Relaxed structures from a DFT study of interstitial N near the interface of amorphous Al2O3 on amorphous InGaZnO4

They can include metastable forms and reference structures, such as a clean host or a free molecule. Learned potentials proposed many of the starting structures, and made any amorphous part.

A periodic cell (Al52Ga20In20NO158Zn20, charge +3), relaxed in r2SCAN:
271
Lattice="11 0 0 0 11 0 0 0 25.6374" pbc="T T T"
O 7.563 9.503 0.229
O 0.274 9.937 0.244
Ga 8.3 3.775 0.318
In 2.574 3.953 0.525
O 5.676 7.199 0.647
Zn 6.979 0.283 0.718
Zn 3.57 0.543 0.707
In 9.401 9.11 1.042
Ga 5.687 5.316 1.082
O 8.97 5.352 1.091
In 3.57 7.524 1.102
O 5.858 3.256 1.184
In 10.95 6.159 1.163
O 1.392 7.739 1.159
O 3.835 5.392 1.362
O 9.097 2.679 1.603
Zn 10.994 2.923 1.644
O 0.425 0.998 1.747
O 3.117 2.194 1.694
O 3.312 9.87 1.696
Zn 1.438 9.66 1.848
O 0.943 4.5 2.174
O 5.806 0.305 2.387
O 8.75 10.66 2.41
O 9.617 7.579 2.532
Ga 5.742 2.142 2.568
O 6.387 5.592 2.869
Zn 8.436 5.852 2.93
Ga 10.326 0.344 3.044
O 4.281 7.724 3.114
Ga 2.837 2.026 3.483
Zn 8.823 2.921 3.485
O 0.351 9.765 3.491
In 4.217 9.907 3.582
O 0.988 6.724 3.742
O 7.123 2.149 3.818
O 4.579 2.728 3.915
Zn 4.957 4.737 3.942
Ga 1.309 4.886 3.977
Ga 10.686 8.017 3.974
In 7.326 10.938 4.081
O 9.376 4.582 4.231
Zn 2.816 7.14 4.219
O 1.604 3.032 4.337
In 6.017 7.348 4.295
O 2.917 0.444 4.422
O 10.072 1.499 4.452
O 5.979 9.416 4.534
O 3.189 5.224 4.591
O 7.928 6.931 4.966
Zn 1.506 10.17 5.046
O 2.884 8.831 5.133
O 8.725 10.04 5.389
Ga 5.788 2.483 5.453
O 6.185 4.302 5.522
Zn 0.137 2.941 5.628
O 10.661 8.186 5.79
O 6.644 0.952 5.937
O 0.852 4.902 5.931
In 8.282 5.025 5.912
O 5.095 6.829 6.167
In 9.717 0.538 6.376
In 2.809 4.101 6.395
In 8.641 8.252 6.54
O 4.218 2.434 6.591
Zn 0.287 6.55 6.691
O 0.726 10.751 6.732
Zn 2.859 0.931 6.816
In 3.819 8.24 6.911
O 9.778 2.602 7.019
O 1.574 2.498 7.114
O 4.189 10.364 7.214
Zn 5.711 5.362 7.339
O 9.405 6.333 7.32
O 1.704 7.675 7.617
In 6.355 10.824 7.608
O 7.478 4.447 7.781
O 7.061 8.839 7.795
Ga 0.731 9.273 7.848
O 8.446 0.402 8.07
O 4.016 4.561 8.124
In 8.106 2.543 8.433
Ga 4.389 2.643 8.534
O 6.087 1.867 8.626
In 0.293 3 8.695
O 10.088 9.02 8.716
Zn 8.699 5.527 8.947
O 3.293 1.118 8.996
O 4.174 8.293 9.023
Ga 3.823 10.211 9.079
O 1.912 9.768 9.287
O 5.959 6.041 9.368
O 9.508 3.811 9.572
Zn 2.119 7.668 9.6
In 6.305 8.118 9.579
O 10.894 1.227 9.761
O 5.613 10.372 9.818
In 9.383 10.832 9.873
Zn 1.649 0.555 10.028
O 1.655 3.876 10.012
Ga 4.429 5.214 10.029
O 8.287 7.012 10.24
Ga 9.934 7.896 10.298
O 4.481 3.354 10.355
O 0.407 6.867 10.397
Zn 6.147 1.35 10.522
O 8.094 1.43 10.501
O 3.056 6.368 10.688
Ga 2.861 3.024 11.21
Zn 7.114 5.696 11.337
O 9.81 9.408 11.389
In 9.32 2.732 11.491
In 1.062 5.255 11.579
O 2.265 1.362 11.668
O 3.296 9.209 11.713
Ga 4.202 7.384 11.772
Zn 4.974 10.264 11.822
O 5.245 5.753 11.88
O 5.896 8.399 11.861
O 5.144 1.123 12.11
O 8.063 4.289 12.188
O 0.012 3.438 12.311
O 2.727 4.254 12.577
O 10.263 0.785 12.763
Ga 1.012 1.415 12.972
Ga 10.572 9.868 13.052
Ga 2.444 9.166 13.345
Zn 4.379 4.742 13.398
O 0.73 8.326 13.402
Ga 5.844 1.739 13.646
O 7.721 1.898 13.636
O 0.21 5.635 13.553
O 3.991 7.638 13.603
O 8.527 6.834 13.725
Al 7.658 3.728 13.81
Ga 5.75 8.482 13.776
O 5.831 3.579 13.867
O 1.445 10.733 13.856
Al 10.991 3.955 14.097
O 6.039 10.222 14.085
O 0.982 2.49 14.376
O 9.529 9.935 14.546
Al 0.496 6.994 14.587
O 9.309 3.59 14.746
O 7.202 5.439 14.674
In 9.258 1.063 14.823
N 8.171 6.406 14.765
O 3.046 9.211 15.152
O 4.161 5.69 15.336
O 5.283 1.426 15.417
O 1.981 6.676 15.43
Al 3.597 7.477 15.418
O 5.886 7.598 15.393
Al 1.929 10.466 15.686
Al 6.137 10.914 15.711
O 3.072 3.404 15.819
Al 5.8 5.757 15.94
O 10.356 7.337 15.898
O 0.597 4.26 15.981
Al 2.424 5.029 16.016
Al 9.897 9.088 16.031
Al 1.414 2.506 16.103
O 7.795 0.264 16.223
O 2.307 1.012 16.309
Al 4.596 2.766 16.42
O 0.466 9.796 16.446
O 10.545 1.831 16.475
Al 9.788 3.488 16.626
O 8.339 8.479 16.616
O 5.78 4.132 16.764
O 5.517 9.733 16.843
Al 8.911 6.762 16.853
O 8.89 5.005 17.029
Al 6.635 8.325 16.978
O 8.067 2.702 17.255
O 6.836 6.43 17.31
O 3.915 7.628 17.288
Al 7.32 4.216 17.625
O 2.756 10.164 17.72
Al 7.892 1.056 17.806
O 2.474 5.229 17.784
Al 4.192 9.275 17.903
O 4.315 1.98 17.962
O 1.545 2.598 18.043
Al 2.661 1.061 18.177
Al 1.023 9.61 18.156
Al 2.763 6.831 18.393
O 10.308 3.489 18.478
O 1.425 7.926 18.526
O 6.47 0.479 18.669
Al 10.887 1.774 18.66
Al 1.195 4.285 18.675
O 10.301 9.11 18.715
O 9.337 0.771 18.77
O 8.995 6.818 18.814
O 6.715 8.449 18.777
O 0.921 0.252 18.857
O 0.143 5.714 18.919
Al 7.191 6.731 19.139
Al 9.497 4.967 19.209
O 7.529 4.771 19.302
Al 10.801 7.438 19.26
Al 5.131 1.504 19.504
O 4.546 9.318 19.676
Al 9.492 10.296 19.73
O 3.363 0.884 19.909
Al 6.371 9.947 19.857
O 3.5 6.698 19.975
O 1.918 4.235 20.358
O 5.977 6.361 20.364
O 0.443 1.956 20.457
O 6.025 2.807 20.458
O 7.994 10.13 20.543
Al 0.971 0.236 20.759
Al 4.866 7.747 20.802
O 2.034 9.763 20.84
O 5.584 0.35 20.911
Al 6.137 4.605 20.855
O 9.716 4.807 20.947
O 0.064 7.476 21.002
Al 3.743 10.455 20.986
Al 2.958 5.469 21.114
O 10.432 10.444 21.154
Al 1.304 3.009 21.509
O 6.209 8.764 21.504
O 4.389 4.566 21.669
Al 6.617 1.66 21.85
Al 0.041 5.809 21.848
Al 1.643 8.2 21.8
O 3.599 8.279 22.017
O 1.811 6.308 22.157
Al 7.594 9.619 22.192
O 8.278 2.364 22.27
O 7.189 4.869 22.329
Al 8.876 4.219 22.428
O 2.688 2.491 22.543
O 1.025 0.505 22.562
O 0.398 4.008 22.623
O 3.871 10.951 22.782
Al 10.612 10.278 22.925
O 6.998 0.119 23.034
Al 4.149 3.377 22.962
O 9.07 9.094 23.034
O 5.614 2.403 23.145
O 9.775 5.958 23.12
Al 2.488 0.881 23.348
O 0.769 8.879 23.291
O 5.02 6.472 23.553
Al 6.57 5.787 23.728
Al 4.141 7.944 23.652
Al 9.271 7.478 23.802
Al 5.356 10.859 23.773
Al 8.718 1.749 23.895
O 10.015 0.565 24.216
O 9.327 3.563 24.226
O 7.569 7.19 24.215
Al 0.114 3.964 24.342
O 5.356 9.15 24.265
O 4.068 3.491 24.721
O 2.833 8.078 24.794
O 2.166 0.544 25.003
Al 5.726 2.663 25.044
Al 1.049 8.415 25.032
O 6.688 4.632 25.105
O 7.511 1.98 25.197
O 1.012 5.182 25.211
O 10.278 7.68 25.249
Al 6.547 8.249 25.221
O 5.211 0.832 25.265
O 0.624 2.609 25.351
Al 0.46 0.774 25.522

A periodic cell (Al52Ga20In20NO158Zn20, net moment 1 μB), relaxed in r2SCAN:
271
Lattice="11 0 0 0 11 0 0 0 25.6374" pbc="T T T"
O 7.575 9.483 0.215
O 0.282 9.915 0.238
Ga 8.306 3.755 0.312
In 2.574 3.94 0.493
Zn 6.948 0.254 0.684
Zn 3.553 0.536 0.671
O 5.713 7.193 0.678
In 9.41 9.089 1.044
Ga 5.691 5.299 1.075
O 8.965 5.332 1.105
In 3.575 7.509 1.079
O 1.388 7.717 1.138
O 5.839 3.225 1.176
In 10.946 6.142 1.17
O 3.836 5.381 1.315
O 3.08 2.192 1.649
O 9.084 2.663 1.612
Zn 10.988 2.889 1.642
O 3.335 9.818 1.603
O 0.403 0.963 1.741
Zn 1.457 9.64 1.846
O 0.925 4.471 2.185
O 5.818 0.286 2.355
O 9.627 7.548 2.533
O 8.78 10.601 2.454
Ga 5.78 2.118 2.577
O 6.371 5.542 2.873
Zn 8.43 5.814 2.959
Ga 10.353 0.301 3.085
O 4.259 7.687 3.097
Ga 2.82 2.012 3.444
Zn 8.842 2.869 3.509
O 0.384 9.726 3.5
In 4.242 9.871 3.505
O 1.015 6.703 3.729
O 7.141 2.098 3.834
O 4.573 2.673 3.901
Zn 4.955 4.684 3.971
Ga 1.305 4.856 3.986
Ga 10.708 7.984 3.975
In 7.348 10.916 4.116
O 2.883 0.355 4.189
O 9.34 4.547 4.257
Zn 2.839 7.105 4.277
In 5.996 7.307 4.289
O 1.597 2.989 4.36
O 10.078 1.454 4.491
O 6.004 9.373 4.45
O 3.175 5.172 4.583
O 7.893 6.872 4.989
O 2.917 8.821 5.136
Zn 1.565 10.181 5.058
Ga 5.697 2.42 5.51
O 6.138 4.234 5.543
O 8.719 10.051 5.472
Zn 0.111 2.92 5.675
O 10.606 8.127 5.778
O 6.552 0.88 5.94
O 0.826 4.892 5.918
In 8.258 4.964 5.96
O 5.013 6.814 6.122
In 2.767 4.054 6.415
In 9.712 0.531 6.491
O 4.127 2.352 6.612
In 8.606 8.217 6.565
Zn 0.251 6.529 6.727
O 0.756 10.731 6.738
In 3.823 8.273 6.946
O 9.706 2.61 7.036
Zn 2.725 0.913 7.089
O 1.485 2.504 7.182
Zn 5.642 5.37 7.346
O 4.112 10.378 7.303
O 9.371 6.295 7.365
O 1.667 7.685 7.617
In 6.326 10.814 7.673
O 7.423 4.405 7.797
O 6.99 8.797 7.771
Ga 0.722 9.291 7.917
O 3.97 4.518 8.092
O 8.406 0.392 8.169
In 8.078 2.531 8.539
Ga 4.371 2.671 8.576
O 6.054 1.871 8.653
O 10.056 9.053 8.732
In 0.227 3.009 8.809
Zn 8.578 5.485 9.002
O 4.145 8.304 9.049
O 3.285 1.127 9.1
O 5.864 6.091 9.23
Ga 3.83 10.195 9.216
O 1.897 9.746 9.34
O 10.918 1.087 9.569
Zn 2.116 7.636 9.591
In 6.266 8.117 9.621
O 9.432 3.786 9.658
O 5.658 10.375 9.81
O 1.647 3.901 10.011
In 9.344 10.876 10.045
Zn 1.624 0.495 10.136
Ga 4.504 5.252 10.145
O 8.232 7.015 10.201
Ga 9.882 7.883 10.242
O 4.466 3.383 10.376
O 0.386 6.907 10.407
Zn 6.11 1.271 10.548
O 8.062 1.475 10.602
O 3.066 6.392 10.699
Ga 2.823 3.025 11.217
O 9.666 9.317 11.445
In 1.127 5.329 11.617
O 2.174 1.397 11.697
Zn 7.237 5.975 11.714
O 3.339 9.359 11.731
In 9.208 2.784 11.765
O 5.285 5.844 11.871
Ga 4.142 7.463 11.854
O 5.794 8.452 11.879
O 5.22 1.192 12.213
Zn 4.995 10.313 12.216
O 10.948 3.674 12.294
O 8.094 4.449 12.371
O 2.776 4.258 12.55
O 10.148 1.007 12.772
O 7.839 7.462 13.038
Ga 0.962 1.261 13.06
Ga 10.046 8.977 13.248
Zn 4.343 4.858 13.415
Ga 2.435 9.157 13.351
O 3.434 7.417 13.515
O 0.764 8.3 13.474
Ga 5.942 1.973 13.674
O 0.553 5.663 13.672
Ga 6.379 8.376 13.729
O 7.804 2.137 13.785
N 8.992 7.353 13.78
O 5.854 3.775 13.94
O 1.641 10.783 13.912
O 6.232 10.157 14.028
Al 0.088 4.017 14.086
Al 7.726 4.021 14.052
O 0.998 2.512 14.349
Al 0.73 7.015 14.716
O 9.61 9.937 14.737
In 9.347 1.045 14.82
O 9.446 3.831 14.823
O 7.412 5.506 15.055
O 3.223 9.264 15.137
O 4.159 5.666 15.323
O 5.712 7.587 15.283
O 5.329 1.412 15.368
Al 3.721 7.513 15.357
Al 2.034 10.469 15.647
Al 6.212 10.895 15.647
Al 8.802 6.505 15.732
O 2.081 6.779 15.749
O 3.105 3.394 15.836
Al 5.826 5.683 15.877
O 10.434 7.283 15.856
Al 1.437 2.534 16.09
O 0.707 4.287 16.06
Al 2.511 5.047 16.089
O 7.832 0.324 16.221
O 2.294 1.02 16.333
O 8.236 8.181 16.302
Al 9.923 8.974 16.286
Al 4.631 2.744 16.403
O 0.6 9.705 16.389
O 10.562 1.904 16.488
Al 9.826 3.617 16.654
O 5.77 4.076 16.771
O 5.607 9.724 16.8
Al 6.603 8.188 16.943
O 8.956 5.214 17.104
O 8.105 2.847 17.226
O 3.974 7.674 17.318
O 6.576 6.376 17.426
Al 7.328 4.399 17.567
Al 7.905 1.191 17.761
O 2.827 10.208 17.753
O 4.332 1.952 17.939
O 2.55 5.22 17.864
Al 4.264 9.31 17.855
O 1.565 2.601 18.069
Al 1.099 9.623 18.078
Al 2.683 1.087 18.16
Al 2.749 6.888 18.344
O 10.166 9.119 18.413
O 10.339 3.548 18.482
Al 10.899 1.812 18.612
Al 1.177 4.322 18.642
O 1.396 7.982 18.582
O 6.511 0.553 18.652
O 9.337 0.833 18.735
O 6.813 8.516 18.72
O 0.892 0.221 18.828
O 0.154 5.769 18.893
Al 7.233 6.785 19.144
Al 9.482 5.076 19.193
Al 10.713 7.456 19.237
O 7.514 4.763 19.308
O 8.974 6.86 19.341
Al 5.153 1.538 19.477
O 4.603 9.354 19.647
Al 9.498 10.309 19.609
Al 6.421 9.984 19.787
O 3.365 0.93 19.912
O 3.48 6.753 19.956
O 0.449 1.93 20.438
O 1.891 4.254 20.352
O 5.984 6.402 20.366
O 6.024 2.822 20.462
O 8.029 10.194 20.511
Al 0.994 0.216 20.702
Al 6.192 4.638 20.779
Al 4.875 7.775 20.752
O 2.104 9.78 20.845
O 5.6 0.37 20.887
O 9.793 4.726 20.928
Al 3.791 10.5 20.943
O 0.127 7.511 20.976
O 10.48 10.341 21.038
Al 2.968 5.484 21.062
Al 1.298 3.01 21.474
O 6.23 8.79 21.478
O 4.397 4.585 21.643
Al 6.621 1.676 21.824
Al 0.064 5.813 21.785
Al 1.687 8.188 21.757
O 3.633 8.242 22.016
O 1.829 6.292 22.15
Al 7.617 9.633 22.135
O 8.289 2.35 22.255
O 7.216 4.86 22.304
Al 8.908 4.205 22.384
O 1.004 0.477 22.52
O 2.694 2.467 22.505
O 0.424 3.972 22.639
Al 10.626 10.241 22.845
O 3.885 10.945 22.761
Al 4.152 3.375 22.915
O 7.01 0.114 23.02
O 9.083 9.088 22.988
O 5.624 2.406 23.132
O 9.802 5.957 23.076
Al 2.475 0.858 23.299
O 0.786 8.866 23.269
O 5.044 6.445 23.634
Al 4.154 7.91 23.643
Al 6.598 5.758 23.71
Al 5.366 10.833 23.744
Al 9.289 7.471 23.759
Al 8.714 1.726 23.876
O 10.013 0.538 24.182
O 9.322 3.553 24.22
O 7.595 7.167 24.202
Al 0.109 3.939 24.335
O 5.362 9.129 24.262
O 4.064 3.477 24.686
O 2.834 8.047 24.774
O 2.151 0.534 24.96
Al 5.719 2.648 25.023
Al 1.05 8.397 25.009
O 6.7 4.609 25.103
O 5.205 0.813 25.235
O 7.511 1.958 25.186
O 0.999 5.155 25.221
O 10.275 7.666 25.227
Al 6.56 8.218 25.204
O 0.598 2.582 25.352
Al 0.446 0.745 25.499

A periodic cell (Al52Ga20In20NO158Zn20, net moment 1 μB), relaxed in r2SCAN:
271
Lattice="11 0 0 0 11 0 0 0 25.6374" pbc="T T T"
O 7.59 9.479 0.239
Ga 8.292 3.735 0.326
O 0.285 9.915 0.253
In 2.576 3.948 0.502
Zn 6.92 0.243 0.655
Zn 3.565 0.527 0.683
O 5.721 7.184 0.668
Ga 5.704 5.298 1.091
O 8.979 5.31 1.093
In 3.588 7.508 1.086
O 1.397 7.711 1.132
In 9.424 9.083 1.087
O 5.873 3.22 1.182
In 10.955 6.136 1.166
O 3.849 5.383 1.319
O 3.099 2.198 1.627
O 9.071 2.643 1.624
O 3.366 9.786 1.577
Zn 10.974 2.883 1.654
O 0.41 0.963 1.763
Zn 1.49 9.633 1.843
O 0.93 4.459 2.178
O 5.81 0.27 2.31
O 9.675 7.513 2.549
O 8.841 10.549 2.549
Ga 5.826 2.088 2.571
O 6.417 5.544 2.876
Zn 8.469 5.778 2.958
Ga 10.413 0.285 3.142
O 4.342 7.69 3.095
Ga 2.879 2.006 3.422
Zn 8.865 2.828 3.536
O 0.445 9.702 3.507
In 4.339 9.87 3.457
O 1.111 6.703 3.706
O 7.172 2.027 3.84
O 4.626 2.662 3.886
Zn 5.024 4.672 3.997
Ga 1.365 4.855 3.961
Ga 10.782 7.95 3.978
O 2.948 0.332 4.115
In 7.47 10.897 4.227
O 1.664 2.98 4.344
O 9.347 4.517 4.26
Zn 2.926 7.109 4.296
In 6.082 7.317 4.305
O 6.088 9.385 4.449
O 10.105 1.43 4.545
O 3.232 5.168 4.558
O 7.97 6.894 5.033
Zn 1.663 10.172 5.02
O 3.03 8.83 5.141
Ga 5.752 2.373 5.501
O 6.204 4.183 5.538
Zn 0.116 2.883 5.626
O 8.818 10.066 5.632
O 10.715 8.084 5.777
O 0.843 4.848 5.868
O 6.659 0.879 6.007
In 8.28 4.973 5.968
O 5.104 6.8 6.131
In 2.789 3.984 6.333
O 4.145 2.266 6.546
In 9.825 0.494 6.708
Zn 0.327 6.474 6.727
In 8.738 8.209 6.667
O 0.894 10.705 6.725
In 3.947 8.284 6.947
Zn 2.749 0.872 7.098
O 1.491 2.463 7.135
O 9.719 2.603 7.064
Zn 5.647 5.371 7.399
O 9.445 6.233 7.381
O 4.201 10.383 7.357
O 1.825 7.599 7.572
In 6.413 10.803 7.744
O 7.426 4.436 7.815
O 7.035 8.773 7.815
Ga 0.844 9.185 7.807
O 3.986 4.471 7.971
O 8.445 0.393 8.36
In 8.068 2.56 8.531
Ga 4.406 2.692 8.476
O 10.144 8.9 8.469
O 6.063 1.857 8.608
In 0.244 3.037 8.745
Zn 8.555 5.523 9.025
O 3.317 1.169 9.131
O 4.229 8.3 9.065
O 5.926 6.058 9.321
O 1.96 9.711 9.282
Ga 3.887 10.193 9.256
O 10.905 1.07 9.413
O 9.467 3.834 9.639
Zn 2.284 7.599 9.557
In 6.325 8.101 9.659
O 1.711 3.85 9.935
O 5.683 10.393 9.914
Zn 1.586 0.451 10.009
Ga 9.998 7.935 10.064
O 8.336 7.062 10.237
O 4.588 3.353 10.325
O 0.505 6.955 10.341
In 9.323 0.183 10.374
Ga 4.721 5.221 10.413
Zn 6.002 1.428 10.552
O 7.944 1.733 10.662
O 3.217 6.384 10.754
Ga 2.899 2.884 11.065
O 9.719 9.367 11.278
In 1.339 5.354 11.49
O 2.071 1.346 11.605
In 9.183 3.077 11.704
O 3.42 9.339 11.736
Zn 7.487 6.323 11.983
Ga 4.236 7.482 11.983
O 5.955 8.403 11.979
O 5.386 5.885 12.082
O 5.086 1.152 12.199
O 10.922 3.949 12.245
Zn 5.136 10.249 12.172
O 2.885 4.105 12.395
O 7.908 4.526 12.413
O 10.053 1.136 12.534
Ga 0.88 1.267 12.973
Ga 9.822 8.873 13.074
O 8.319 7.694 13.275
O 0.602 8.293 13.293
Ga 2.344 9.198 13.262
Zn 4.21 4.863 13.477
O 3.297 7.461 13.529
O 1.2 5.657 13.649
Ga 5.783 1.873 13.686
O 7.638 2.128 13.774
Ga 6.703 8.423 13.835
O 1.467 10.775 13.867
O 5.626 3.67 14
Al 7.388 4.009 14.017
Al 0.315 4.192 13.981
O 6.293 10.195 14.054
O 0.889 2.538 14.254
O 9.49 9.962 14.509
N 9.694 4.977 14.568
Al 0.803 7.059 14.573
In 9.216 1.058 14.71
O 9.08 3.742 14.899
O 7.23 5.555 14.98
O 3.096 9.32 15.091
O 4.062 5.73 15.321
Al 3.649 7.592 15.348
O 5.685 7.648 15.26
O 5.239 1.379 15.414
O 10.301 7.334 15.44
Al 1.884 10.477 15.622
Al 8.778 6.349 15.652
Al 6.177 10.902 15.68
O 3.009 3.422 15.797
O 1.984 6.891 15.836
Al 5.723 5.761 15.909
Al 1.315 2.551 16.035
O 0.64 4.298 16.01
Al 9.809 8.971 15.984
Al 2.413 5.102 16.053
O 7.821 0.298 16.233
O 8.197 8.128 16.224
O 2.152 1.033 16.297
O 10.422 1.923 16.346
Al 4.54 2.771 16.383
O 0.413 9.72 16.37
Al 9.661 3.527 16.755
O 5.675 4.115 16.769
O 5.555 9.731 16.814
Al 6.573 8.2 16.943
O 8.857 5.174 17.101
O 7.981 2.828 17.295
O 3.944 7.699 17.296
O 6.521 6.391 17.446
Al 7.217 4.405 17.605
O 2.71 10.198 17.696
Al 7.868 1.156 17.786
O 2.491 5.226 17.836
Al 4.18 9.342 17.84
O 4.237 1.961 17.92
Al 2.587 1.077 18.133
O 1.456 2.604 18.052
Al 0.948 9.608 18.079
Al 2.699 6.904 18.3
O 10.245 3.515 18.511
O 6.448 0.547 18.642
Al 1.14 4.335 18.638
O 1.344 7.974 18.563
O 10.165 9.114 18.588
Al 10.863 1.82 18.748
O 6.816 8.538 18.712
O 9.307 0.84 18.766
O 0.847 0.231 18.851
O 0.081 5.753 18.87
Al 9.421 5.068 19.242
Al 7.196 6.808 19.161
O 7.463 4.765 19.333
Al 10.673 7.453 19.28
O 8.93 6.842 19.377
Al 5.085 1.542 19.461
O 4.555 9.36 19.623
Al 9.465 10.322 19.673
Al 6.378 9.988 19.79
O 3.301 0.915 19.892
O 3.438 6.76 19.922
O 1.866 4.258 20.338
O 5.974 2.821 20.446
O 5.939 6.412 20.364
O 0.436 1.933 20.495
O 7.977 10.236 20.532
Al 0.98 0.203 20.74
Al 4.827 7.781 20.733
Al 6.146 4.643 20.787
O 5.539 0.377 20.875
O 2.072 9.764 20.858
Al 3.756 10.5 20.942
O 9.776 4.705 20.958
Al 2.945 5.497 21.044
O 0.109 7.477 21.006
O 10.439 10.389 21.099
O 6.194 8.801 21.449
Al 1.311 3.024 21.496
O 4.367 4.59 21.629
Al 6.584 1.673 21.813
Al 0.056 5.791 21.83
Al 1.664 8.176 21.777
O 3.614 8.232 22.015
Al 7.582 9.629 22.142
O 8.258 2.345 22.248
O 1.829 6.285 22.161
O 7.185 4.865 22.302
Al 8.864 4.196 22.399
O 2.699 2.466 22.51
O 1.007 0.47 22.552
O 0.452 3.995 22.656
O 3.862 10.933 22.763
Al 4.144 3.395 22.923
Al 10.605 10.247 22.886
O 6.973 0.112 23.01
O 9.052 9.084 22.995
O 5.613 2.427 23.124
O 9.784 5.948 23.102
Al 2.475 0.864 23.323
O 0.761 8.857 23.283
O 5.024 6.427 23.625
Al 4.149 7.899 23.641
Al 6.583 5.76 23.72
Al 5.343 10.822 23.741
Al 9.279 7.472 23.774
Al 8.703 1.723 23.869
O 9.997 0.532 24.195
O 9.312 3.54 24.204
O 7.582 7.167 24.202
Al 0.096 3.937 24.345
O 5.369 9.118 24.256
O 4.062 3.488 24.692
O 2.833 8.047 24.77
O 2.151 0.542 24.982
Al 5.716 2.656 25.02
Al 1.05 8.395 25.02
O 6.698 4.603 25.101
O 5.193 0.819 25.214
O 7.503 1.95 25.178
O 1.001 5.151 25.219
O 10.266 7.671 25.242
Al 6.569 8.224 25.215
O 0.573 2.576 25.36
Al 0.445 0.745 25.523
